At the transition-state theory on r2SCAN+rVV10 level, tetrakis(dimethylamido)hafnium adsorbed on a full inhibitor layer of (dimethylamino)trimethylsilane (bound by SiMe3(NMe2) + H* → SiC3H9* + C2H7N; 0.7 per nm²) on methylated amorphous SiO2 as a model for SiOCH, with 2.8 Si–CH3 nm⁻² and 1.4 OH nm⁻² (1.45 nm² cell) (remark: not checked against measurements; one patch of a glass that a learned potential made; the slab may have a lower form; with estimated vibrations) shows an Arrhenius desorption activation energy of the intact molecule at 250 °C of 0.75 eV, a log10(A_des / s⁻¹) for molecular desorption at 250 °C of 19.1, a log10 of the molecular desorption rate constant in s⁻¹ at 150 °C of 10.2, a log10 of the molecular desorption rate constant in s⁻¹ at 250 °C of 11.9 and a log10 of the molecular desorption rate constant in s⁻¹ at 350 °C of 13.0.

According to r2SCAN+rVV10//rev-vdW-DF2, the reaction MoO2Br2* → MoO2Br* + Br* on Mo(111) (remark: the same calculation in rev-vdW-DF2 missed its lab check; the barrier may be too low, as DFT didn't follow the whole path; it probably has a faster way to split) has an activation energy from the adsorbed reactant of 0.08 eV and a TS energy vs. gas-phase reactant of -7.07 eV.